First-principles data

Task: estimate the r2SCAN meta-GGA result for Ag1 Au1 Se1 Si1 Sr1 Te3 (#1).
Answer: formation energy from the elements -0.6 eV per atom

Task: estimate the MACE-MPA-0 (machine-learned potential) result for B2 O6 Sr1 Tl1 (#148).
Answer: formation energy from the elements -2.1 eV per atom

Task: estimate the optB88-vdW result for Co1 Ni5 (#12) (remark: doubtful: it includes the strain energy of another functional's geometry).
Answer: formation energy from the elements 0.0 eV per atom

Q: What does r2SCAN meta-GGA give for Ge7 Si2 Sn3 (#8)?
A: The formation energy from the elements is 0.1 eV per atom.

Q: What does DFT (PBEsol) give for NiSc2S4 (Fd-3m) (remark: not the ground state)?
A: The formation energy from the elements is -1.4 eV per atom.

Task: estimate the r2SCAN meta-GGA result for Ba4AsS3 (Pm-3m).
Answer: formation energy from the elements -2.0 eV per atom

Q: What does r2SCAN+rVV10 give for Mn4AgC2As (P-6m2)?
A: The formation energy from the elements is -0.1 eV per atom.

Task: estimate the rVV10 result for Ni1 Ru3 Zr2 (#166).
Answer: formation energy from the elements -0.4 eV per atom

Task: estimate the r2SCAN-L result for HgMg2S2Te (P3m1) (remark: doubtful: it includes the strain energy of another functional's geometry).
Answer: formation energy from the elements -0.9 eV per atom

Q: What does PET-OMat-S (machine-learned potential) give for Al1 Na1 S1 Te1 (#24)?
A: The formation energy from the elements is -0.9 eV per atom.

Task: estimate the RPA@PBEsol result for Co1 Ge1 Mn1 (#194) (remark: doubtful: it includes the strain energy of another functional's geometry).
Answer: formation energy from the elements -0.2 eV per atom

Q: What does DFT-LDA give for As4 Ca1 Co4 La1 (#123) (remark: doubtful: it includes the strain energy of another functional's geometry)?
A: The formation energy from the elements is -0.7 eV per atom.

Task: estimate the optB88-vdW result for Co1 Cu1 In1 (#107).
Answer: formation energy from the elements 0.2 eV per atom

Q: What does WC give for Zr8In4GaSn3 (I4/mmm) (remark: doubtful: it includes the strain energy of another functional's geometry)?
A: The formation energy from the elements is -0.5 eV per atom.

Q: What does DFT-LDA give for As1 S2 (#166)?
A: The formation energy from the elements is -0.1 eV per atom.

Q: What does DFT-LDA give for Be2 Ge2 P3 Sb1 (#5)?
A: The formation energy from the elements is -0.2 eV per atom.

Task: estimate the SOGGA11 result for Hf2 Ni1 Si2 (#12).
Answer: formation energy from the elements -0.8 eV per atom

Task: estimate the r2SCAN+D3(BJ)-ATM result for C2 N2 O6 S2 (#15).
Answer: formation energy from the elements -0.7 eV per atom

Task: estimate the PBEsol+D3 result for H1 In1 O1 (#2) (remark: doubtful: it includes the strain energy of another functional's geometry).
Answer: formation energy from the elements -0.8 eV per atom

Q: What does HSE06 hybrid DFT give for Co1 Ni2 Pd3 (#155)?
A: The formation energy from the elements is -0.2 eV per atom.

Task: estimate the r2SCAN meta-GGA result for NbFeNi (Pma2).
Answer: formation energy from the elements -0.1 eV per atom

Task: estimate the SevenNet-l3i5 (machine-learned potential) result for MnCu5Al (P4/mmm) (remark: not the ground state).
Answer: formation energy from the elements 0.1 eV per atom

Q: What does DFT (PBEsol) give for Ba1 Fe1 Mn1 O8 P2 (#146) (remark: not the ground state; doubtful: two programs disagree under PBEsol)?
A: The formation energy from the elements is -2.2 eV per atom.

Q: What does r2SCAN meta-GGA give for chalcopyrite AgInTe2?
A: The formation energy from the elements is -0.4 eV per atom.
Experiment gives AgInTe2 (I-42d) a formation enthalpy of -123 kJ/mol.